Calculated properties

Mg3VO4 [R-3m, rhombohedral] by r²SCAN+U, without spin-orbit coupling, averaged at 300 K, over all directions => mean hole mass 6.35 mₑ